Q: What does B2GP-PLYP-D3(BJ)//ωB97X-D3(BJ) give for the removal of one bromine atom from an isolated NbOBr₃ molecule to leave NbOBr₂ (remark: not checked against measurements)?
A: The ΔE_diss(0 K) is 3.96 eV.

Task: estimate the PBE0-D3(BJ)//ωB97X-D3(BJ) result for the gas-phase dissociation Si(NMe2)(OEt) → Si(OEt) + NMe2 (remark: not checked against measurements).
Answer: ΔE_diss(0 K) 3.81 eV

Q: What does PBE0-D3(BJ)//ωB97X-D3(BJ) give for the removal of one fluorine atom from an isolated WFCl₂ molecule to leave WCl₂ (remark: not checked against measurements; a ground state's spin is unsure)?
A: The ΔE_diss(0 K) is 5.62 eV.

Task: estimate the B2GP-PLYP-D3(BJ)//ωB97X-D3(BJ) result for the gas-phase dissociation MoCpCl(CO)3 → MoCp(CO)3 + Cl (remark: not checked against measurements).
Answer: ΔE_diss(0 K) 3.13 eV

Task: estimate the CCSD(T)//ωB97X-D3(BJ) result for the gas-phase dissociation BCl(OiPr) → BCl + OiPr (remark: not checked against measurements).
Answer: ΔE_diss(0 K) 4.13 eV

Task: estimate the r2SCAN-D4//ωB97X-D3(BJ) result for the gas-phase dissociation Si(OMe)3(OCH2CF3) → Si(OMe)2(OCH2CF3) + OCH3 (remark: not checked against measurements).
Answer: ΔE_diss(0 K) 4.98 eV

Task: estimate the B2GP-PLYP-D3(BJ)//ωB97X-D3(BJ) result for the gas-phase dissociation HfH(vinyl)3 → HfH(vinyl)2 + C2H3 (remark: not checked against measurements).
Answer: ΔE_diss(0 K) 3.84 eV

Q: What does B2GP-PLYP-D3(BJ)//ωB97X-D3(BJ) give for the gas-phase dissociation Rh(acac)2 → Rh(acac) + acac (acac: acetylacetonato) (remark: not checked against measurements; a ground state's spin is unsure)?
A: The ΔE_diss(0 K) is 4.19 eV.

Q: What does r2SCAN-D4//ωB97X-D3(BJ) give for the reaction FeS(g) → Fe(g) + S(g) (remark: not checked against measurements)?
A: The ΔE_diss(0 K) is 3.91 eV.

Task: estimate the B2GP-PLYP-D3(BJ)//ωB97X-D3(BJ) result for the gas-phase dissociation SnCl4(NMe3) → SnCl4 + NMe3 (remark: not checked against measurements).
Answer: ΔE_diss(0 K) 0.88 eV

Q: What does r2SCAN-D4//ωB97X-D3(BJ) give for the removal of one fluorine atom from an isolated SiHF₂Br molecule to leave SiHFBr (remark: not checked against measurements)?
A: The ΔE_diss(0 K) is 6.59 eV.

Task: estimate the ωB97M-V//ωB97X-D3(BJ) result for the removal of one chlorine atom from an isolated WFCl₃ molecule to leave WFCl₂ (remark: not checked against measurements).
Answer: ΔE_diss(0 K) 3.78 eV